Calculated properties

With MACE-MPA-0 (machine-learned potential), we obtain for neutral V_Al (next to 4 P) in In2Al2P3As (P1) (under +0.5% of biaxial strain in the (001) plane (on the ordered crystal's own axes), 32-atom cell, from the pure elements) a formation energy of 3.71 eV.
Calculations on a neutral Ge-on-Si antisite in Ru4GeSi3 (R3) (32-atom cell, from the pure elements) with r2SCAN yield a formation energy of 0.83 eV.
With r2SCAN+D3(BJ)-ATM, we obtain for neutral V_O (site 2 of 3) in theta-alumina (30-atom cell, Al-rich) a formation energy of 1.34 eV.
With SevenNet-l3i5 (machine-learned potential), we obtain for neutral H_i in Sc4InAl3N8 (C2/m) (48-atom cell, from the pure elements) a formation energy of 0.72 eV.
Calculations on a neutral Si-on-W antisite (next to 10 Si) in W2MoGe2Si4 (Cm) (27-atom cell, from the pure elements) with PET-OMAD-S (machine-learned potential) yield a formation energy of 4.07 eV.
Calculations on neutral Li_i in ordered Sn0.3Ge0.6Si0.1 (Cm) (30-atom cell, from the pure elements) with PBE yield a formation energy of -0.05 eV.
With r2SCAN, we obtain for neutral V_Sn (site 1 of 4) in Sn4Si4C5Ge3 (Pm) (32-atom cell, from the pure elements) a formation energy of 2.63 eV.
With EAM (force field), we obtain for a neutral V vacancy in V (Im-3m) (32-atom cell, from the pure elements) a formation energy of 2.64 eV. In experiments on V (bcc, Im-3m), the vacancy formation energy is 2.1 eV.
Calculations on neutral Te_Cd in a sheet of PbCdTe2 (36-atom cell, from the pure elements) with r2SCAN (remark: doubtful: it includes the strain energy of another functional's geometry) yield a formation energy of 1.60 eV.
With LDA, we obtain for neutral V_Al (site 3 of 3) in ordered Ga0.5Al0.5N (Cm) (24-atom cell, from the pure elements) (remark: doubtful: it includes the strain energy of another functional's geometry) a formation energy of 10.06 eV.
With MACE-MPA-0 (machine-learned potential), we obtain for neutral V_Rb (8-fold site) in Rb3TaO8 (I-42m) (24-atom cell, from the pure elements) a formation energy of 3.11 eV.
With PBE, we obtain for neutral V_Sb in AlBNSb (R3m) (28-atom cell, from the pure elements) (remark: doubtful: it includes the strain energy of another functional's geometry) a formation energy of 0.30 eV.